Computed values

Q: What does HSE06-D3(BJ)//r2SCAN+rVV10 give for the reaction PCl3(g) → PCl2* + Cl* (dissociative adsorption) at two bonded surface atoms (bare Si and bare Si) on otherwise hydrogen-terminated Si(110) surface (1.25 nm² supercell) (remark: not checked against measurements)?
A: The adsorption energy before reaction (negative if bound) is -0.84 eV and the reaction energy (from the separated reactants to the product) is -3.25 eV.

Task: estimate the r2SCAN+rVV10 result for the etch step (*O)2SiF2 + MeOH(g) → (*O)SiF2(OCH3) + *OH (MeOH breaking the Si-O back bond; once the site has reacted with 1 HF) on amorphous SiO$_{2}$ surface with a coverage of 4.1 OH/nm² (site: Si, initial bonds: F 1.57 Å, F 1.58 Å, O 1.59 Å, O 1.61 Å, bond broken: 1.61 Å, cell area: 1.45 nm²) (remark: not checked against measurements; one patch of a glass that a learned potential made; one site of one small amorphous model; the surface is metastable, as it has a lower form).
Answer: adsorption energy before reaction (negative if bound) -0.86 eV and reaction energy (from the separated reactants to the product) -0.41 eV